DFT results

GaAuTi₄C₂ in P6̄m2 by BEEF-vdW => atomic volume 14.0 Å³/atom
Zn2Cu in P4/nmm, -3.6% biaxial strain in the (001) plane by DFT-PBEsol => atomic volume 12.8 Å³/atom
Ti2MoGe2 in C2/m by DFT-PBEsol => atomic volume 15.7 Å³/atom
Al₃CuNi₂ in Cmmm by MACE-MPA-0 (machine-learned potential) => atomic volume 12.3 Å³/atom
MgCaBa in I4mm, biaxial ε_∥ = +1%, (110) plane by hybrid DFT (HSE06) => atomic volume 43.6 Å³/atom
SrBaKRbBr₆ in R3 by DFT (LDA) (remark: doubtful: it relaxed to a cell whose proportions differ from the given one's by over 8%) => atomic volume 35.7 Å³/atom
NiTiGe in Pnma by r2SCAN+rVV10 => atomic volume 13.6 Å³/atom
HfNb2C3 in P-3m1 by DFT (r2SCAN) => atomic volume 13.6 Å³/atom
Ni₄ZnZr in F4̄3m, under 2.5 GPa pressure by PET-OMat-S (machine-learned potential) => atomic volume 12.7 Å³/atom
calcium peroxide (CaO₂) in Immm, biaxial ε_∥ = -0.75%, (100) plane by SCAN => atomic volume 12.6 Å³/atom
ordered Sn₀.₅Si₀.₅O₂ in I4̄, biaxial ε_∥ = +4.5%, (001) plane by MACE-MPA-0 (machine-learned potential) => atomic volume 19.4 Å³/atom
BeMg3SeTe3 in Cm by PET-OMAD-S (machine-learned potential) => atomic volume 28.4 Å³/atom